Computed values

intermediate complex on the reactant side of the transition state for the gas-phase insertion TaF5 + SiHCl → Ta(SiHClF)F4, spin multiplicity 1
functional: ωB97X-D3(BJ)
Ta-F distance (bond that the reaction breaks): 2.09 Å
Ta-F Mayer bond order (bond that the reaction breaks): 0.45
Ta-Si distance (bond that the reaction forms): 3.30 Å
Ta-Si Mayer bond order (bond that the reaction forms): 0.02
Si-F distance (bond that the reaction forms): 1.84 Å
Si-F Mayer bond order (bond that the reaction forms): 0.56

entrance-channel complex of the gas-phase TaH2F3 + H2 → TaH3F2 + HF protolysis, spin multiplicity 1
functional: ωB97X-D3(BJ)
Ta-F distance (bond that the reaction breaks): 1.88 Å
Ta-F Mayer bond order (bond that the reaction breaks): 1.07
H-H distance (bond that the reaction breaks): 0.80 Å
H-H Mayer bond order (bond that the reaction breaks): 0.70
Ta-H distance (bond that the reaction forms): 2.10 Å
Ta-H Mayer bond order (bond that the reaction forms): 0.24

exchange reaction TaF5(g) + In(CH3)3(g) → Ta(CH3)F4(g) + In(CH3)2F(g)
functional: ωB97X-D3(BJ)
Ta-F distance (reacting bond in the first reactant): 1.85 Å
Ta-F Mayer bond order (reacting bond in the first reactant): 1.07
Hirshfeld charge on the Ta in the first reactant: 1.04 e
In-C distance (reacting bond in the second reactant): 2.15 Å
In-C Mayer bond order (reacting bond in the second reactant): 1.03
Hirshfeld charge on the In in the second reactant: 0.60 e